Calculated properties

compound & space group & functional & ΔE_f [eV atom⁻¹] \\
\hline
Au5Cd8 & I-43m & PBE & -0.14 \\